DFT results

Cd2 Mg1 O4 Zn1 (C2/m) / r2SCAN / shortest interatomic distance d_min 2.145 angstrom
rutile-type ruthenium dioxide, Br_{O}, on 1 of 16 sublattice sites / r2SCAN / substitution energy E_sub 4.00 eV
Au5 Ba4 Ge3 (Cm) / optB88-vdW / average DOS within approximately ±0.4 eV of the Fermi level 0.389 states/eV per atom
Ba3 Rh4 Sn4 (I4̄2m), Al_{Sn}, on 1 of 12 sublattice sites / r2SCAN / substitution energy E_sub 0.33 eV
Ni5 Rh4, (100) thin film, ~8 Å slab cut parallel to {110} of the cubic parent structure, with Pt occupying the outermost Ni sites / HSE06 / net magnetic moment μ 1.07 μB/atom
La1 N2 O1 Ta1 (Pbcm) / PBEsol / bulk modulus B_0 217 GPa
Sc12Ir2Te3Se (P-6) / PET-OMAD-S (machine-learned potential) / E_f -0.90 eV per atom
CrBr2 (P42/mnm), (001) surface, 7.5 Å film / PBEsol / specific surface energy 0.44 J/m^2
Hf2 N5 Nb1 Zr2 (I4mm) / r2SCAN / average DOS within approximately ±0.4 eV of the Fermi level 0.297 states/eV per atom
Cu5 Pd1 Y6 (Cmmm), Pt_{Cu} (site 2 of 3), on 1 of 15 sublattice sites / HSE06 / substitution energy E_sub -2.31 eV
CoAg (P-3m1), (10-10) surface, 4.7 Å film / r2SCAN / E_vac − E_F 4.51 eV
La1 Ni2 Pt1 (C2/m), neutral V_{La} (16-fold site), simulation box of 36 atoms / PBEsol (remark: doubtful: it relaxed to a cell whose proportions differ from the given one's by over 8%) / average DOS within approximately ±0.4 eV of the Fermi level 0.873 states/eV per atom / spin polarisation near the Fermi level -11.62 % / net spin magnetisation per cell 3.096 μ_B / maximum local spin moment 0.214 μ_B
Zn4S3Se (Cm) / B1WC / theoretical energy band gap 2.67 eV
Al4 Au1 Cu1 Sc6 (I4/mmm) / PBEsol (remark: doubtful: the cell and its end members may not have kept one structure) / Sc₃CuAl₂–Sc₃AuAl₂ mixing energy (P4/mmm endmembers as reference) 2.809 meV/atom
Ag2 Ga1 Zn8 (C2/m), (001) slab, slab thickness = 12.7 Å / HSE06 (remark: doubtful: it includes the strain energy of another functional's geometry) / specific surface energy 0.87 J/m^2
Nb1 Pd4 (I4/m), (100) slab, slab thickness = 15.6 Å / PBEsol / theoretical energy band gap 0.00 eV